Simulation summary

Crystal	Space group	Case	Method	Remark	Result	measured
CsP2RbS6	Pmmn, No. 59	-	r2SCAN	-	theoretical density 2.62 g/cm³; energy relative to the most stable decomposition products 1 meV/atom; atomisation energy per atom 3.41 eV atom⁻¹	-
Mn2N3Si	Cmc2_1, No. 36	-	r2SCAN	-	ΔEf -0.81 eV atom⁻¹	-
NbTe2	P6_3/mmc, No. 194	-	r2SCAN+rVV10	-	theoretical density 6.89 g/cm³; energy relative to the most stable decomposition products -49 meV/atom; atomisation energy per atom 4.43 eV atom⁻¹; density of states at the Fermi energy 0.31 per eV per atom	NbTe2 (hexagonal): density 7.6 g/cm³ (298 K)
Ca3Y2Hf7Al2Te5	I4/mmm	-	PBEsol	-	V/N 24.6 Å^3/atom	-
AlNa2O2Sc5Sn2	I4/mmm, No. 139	-	r2SCAN	-	net spin moment 0.00 Bohr magnetons per atom	-
MgS2Sn	R-3m, No. 166	-	r2SCAN+rVV10	-	ΔEf -0.99 eV atom⁻¹	-
ZnAs2O4	P21/c	-	HSE06	-	computed VBM–CBM gap 4.84 eV	-
LuBi3O6	P21/m	-	r2SCAN+U	-	theoretical density 8.89 g/cm³; energy relative to the most stable decomposition products 79 meV/atom	-
GaSi4H3Se	P21/m	-	r2SCAN	-	theoretical density 2.04 g/cm³; energy relative to the most stable decomposition products 48 meV/atom; atomisation energy per atom 3.56 eV atom⁻¹	-
B4Ga2VW2	Immm, No. 71	-	r2SCAN	the magnetic order is undecided	site magnetic moment (max.) 0.27 Bohr magnetons; μ0M 0.00 T; abs((N_↑ − N_↓)/(N_↑ + N_↓)) at EF 0.00 %; min(E_non-FM) − EFM -1 meV per magnetic atom	-
BiAl(AsO3)(BO3)	P1	(01-1) surface	r2SCAN	-	γ_surf 0.59 J m⁻²	-
GaNa3O5Si	Pna2_1, No. 33	gap: HSE06, wavelength: 589, thickness: 500	r2SCAN with independent particles and HSE06's gap, at 589 nm	-	refractive index at 589 nm (for photon energies below the direct gap) 1.60; refractive-index anisotropy Δn at 589 nm (when below the direct energy gap) 0.017	-
AlIn2Mg3P3SSe2	Pmc2_1, No. 26	-	r2SCAN+rVV10	-	net spin moment 0.00 Bohr magnetons per atom	-
Li2S4SnZr	P2/c, No. 13	-	r2SCAN+D3	-	bulk modulus B0 44 GPa	-
CrLiO4V	Imma, No. 74	-	r2SCAN+U	-	theoretical density 4.10 g/cm³; energy relative to the most stable decomposition products 23 meV/atom	-
Hf2O5Tl2	P-1, No. 2	-	r2SCAN	-	bulk modulus B0 45 GPa	-